DFT results

Ga2PtRhTi2 [P-6m2, no. 187] was studied in r²SCAN, where its energy of formation equals -0.84 eV per atom.
La4Se5S [Pm, no. 6] was studied in TPSS (remark: doubtful: it includes the strain energy of another functional's geometry), where its energy of formation equals -2.09 eV per atom.
pyrochlore Zr2Lu2O7 was studied in SCAN (remark: doubtful: it includes the strain energy of another functional's geometry), where its energy of formation equals -3.78 eV per atom.
Within TM, RbVOBr3Cl [P1] (remark: doubtful: it includes the strain energy of another functional's geometry) is found to have an energy of formation of -1.57 eV per atom.
Al3GaN2As2 [P3m1, no. 156] was studied in TM, where its energy of formation equals -0.33 eV per atom.
Within r²SCAN, VRb3Se4 [I-43m, no. 217] is found to have an energy of formation of -1.22 eV per atom.
PtErSb [F-43m, no. 216] was studied in r²SCAN, where its energy of formation equals -1.35 eV per atom.
Ba2MgO2Cl2 [C2/m] was studied in LDA (remark: doubtful: it includes the strain energy of another functional's geometry), where its energy of formation equals -2.73 eV per atom.
Within vdW-DF-cx, Mo2ZrHfSi2 [I4mm, no. 107] (remark: doubtful: it includes the strain energy of another functional's geometry) is found to have an energy of formation of -0.64 eV per atom.
Within LDA, In4P2AsSb [P3m1] is found to have an energy of formation of -0.14 eV per atom.
Within r²SCAN+D3(BJ)-ATM, CaSr3SO3 [Amm2, no. 38] is found to have an energy of formation of -2.82 eV per atom.
Within r²SCAN, Y2Rh4Ga3BC2 [Amm2] is found to have an energy of formation of -0.38 eV per atom.